Calculated properties

PBEsol run on defect-free fcc Cu, tension normal to (117) at 0 K, lateral lattice fixed, no shear, smallest cell so no slip is possible, tensile stress positive finished: tensile stress at 0% strain = 0.0 GPa, tensile stress at 3% strain = 5.7 GPa, tensile stress at 6% strain = 10.5 GPa, tensile stress at 9% strain = 14.6 GPa, tensile stress at 12% strain = 17.9 GPa, tensile stress at 15% strain = 20.6 GPa
r2SCAN run on substitutional Cd solute at the (221)[1-10] Σ9 symmetric tilt grain boundary of fcc Al, 80-site bicrystal, 5.6 Å wide at its narrowest, GBs every 14 Å, one Cd atom per 0.48 nm² of GB, strained along the GB normal at 0 K with lateral lattice constants fixed, ε = 0 at the pristine bicrystal length, positive = tensile (remark: not fully relaxed) finished: tensile stress at 21% strain = 6.1 GPa
r2SCAN run on a perfect crystal of hcp Ru, pulled normal to (11-21) at 0 K with the lateral lattice held and no shear, in its smallest cell, which allows no slip, tension positive finished: tensile stress at 30% strain = 41.9 GPa
PBEsol run on interstitial C at the Σ7 (321)[-111] symmetric tilt grain boundary in bcc W, 60-site bicrystal, 5.5 Å wide at its narrowest, GBs every 13 Å, one C atom per 0.38 nm² of GB, strained along the GB normal at 0 K with lateral lattice constants fixed, ε = 0 at the pristine bicrystal length, positive = tensile finished: tensile stress at 0% strain = -2.5 GPa, tensile stress at 3% strain = 10.4 GPa, tensile stress at 6% strain = 20.4 GPa, tensile stress at 9% strain = 28.6 GPa, tensile stress at 12% strain = 34.5 GPa, tensile stress at 12.75% strain = 28.3 GPa
PBEsol run on Cd substituting for Ti at the (11-21)[1-100] symmetric tilt grain boundary in hcp Ti, one Cd atom per 0.25 nm² of boundary, pulled along its normal at 0 K with the lateral lattice held, 36-site bicrystal 5.1 Å across at its narrowest with boundaries 13 Å apart, strain counted from the clean bicrystal's length, tension positive (remark: a lower structure of the boundary may exist; the cell's two boundaries interact; the boundary hardly binds this guest, so it's unlikely to reach this coverage) finished: tensile stress at 18% strain = 15.4 GPa, tensile stress at 21% strain = 16.1 GPa, tensile stress at 22.5% strain = 16.2 GPa